{"compound": "HfTeO4", "space_group": "Cmmm", "method": "DFT (PBE)", "remark": "doubtful", "mean electron effective mass [electron masses]": 0.45}